Calculated properties

Q: What does sX-LDA give for BaSeCl (space group C2/m, #12) (constrained to the BaSCl lattice)?
A: The calculated Eg^dir is 2.472 eV.